RbPO3 (P21/c) by r2SCAN => principal EFG component Vzz at the Rb site 2.38 ×10²¹ V/m², electric field gradient asymmetry η at the rubidium nucleus 0.35, magnitude of e²qQ/h at the Rb site 7.68 MHz, position of the highest-frequency peak in the rubidium NQR spectrum 3.92 MHz, principal EFG component Vzz at the P site -8.13 ×10²¹ V/m², electric field gradient asymmetry η at the phosphorus nucleus 0.59
ZrCu2TeSe2 (C2/m) by r2SCAN => E_hull 40 meV/atom, cohesive energy 4.25 eV per atom, ρ 6.27 g/cc, formation enthalpy with spin-orbit coupling -0.782 eV per atom